Simulation summary

According to PET-OMat-S (machine-learned potential), ZnAlPS in R3m has a heat of formation of -0.73 eV per atom.
At the r2SCAN level, Cd2Zn5Te7 in R3m shows a me* of 0.11 m_e.
At the SevenNet-0 (machine-learned potential) level, PbLaZnNbO6 in R3 shows a G_VRH of 36.15 GPa, a Hill-averaged Young's modulus of 96.22 GPa, a Hill-averaged Poisson ratio of 0.331, a polycrystalline longitudinal sound velocity of 4.423 km s⁻¹, a transverse elastic wave velocity in the polycrystal of 2.224 km s⁻¹ and a Debye characteristic temperature from elastic data of 310.8 K.
According to PBEsol, ordered Y3GeTe0.5Se1.5 in C2 has an average DOS within approximately ±0.4 eV of the Fermi level of 0.312 states/eV per atom, a highest zone-center phonon frequency of the computed cell of 216.2 cm^-1 and a formation energy referenced to the Immm phases of Y3GeTe2 and Y3GeSe2 of 10.91 meV per atom.
According to r2SCAN, Li2ZnGeTe4 in I-42m (remark: without LO-TO splitting) has a maximum zone-center phonon frequency (no LO-TO splitting) of 342 cm^-1.
According to LDA, Ba2Y2LiAg3 in I4mm (under uniaxial strain of -1.5% in the [001] direction, other dimensions fixed) has an average DOS within approximately ±0.2 eV of the Fermi level of 0.814 states/eV per atom, an energy relative to the unstrained structure of 1.198 meV per atom and a σ (uniaxial, tension positive) of -1.090 GPa.
According to r2SCAN, La2PdTe in R-3m (remark: without LO-TO splitting) has a maximum zone-center phonon frequency (no LO-TO splitting) of 131 cm^-1.
At the HSE06 level, Ni6BiSb in Cmmm (remark: doubtful: it relaxed to a cell whose proportions differ from the given one's by over 8%) shows a lowest optical phonon frequency at Γ (imaginary shown as negative) of 14.96 cm^-1.
At the HSE06 level, Ba2HfMnO6 in Fm-3m (remark: not the ground state; doubtful) shows a me* of 0.52 m_e.
At the PET-OMat-S (machine-learned potential) level, ScCo2Pb in Fm-3m shows an average volume per atom of 15.7 Å^3/atom.
At the r2SCAN level, GdNbO4 in I41/amd shows a heat of formation of -3.30 eV per atom.
According to PBEsol, zinc-blende MnN (remark: without LO-TO splitting) has a maximum zone-center phonon frequency (no LO-TO splitting) of 515 cm^-1.